First-principles data

Q: What does DFT-r2SCAN give for H in an interstitial position in HfIr3B4 (P63/m)?
A: The E_b of one added H atom is -1.63 eV, the volume change on inserting one H atom is 7.9 Å³ and the H-induced change in net cell magnetic moment (one atom added) is 0.00 μ_B.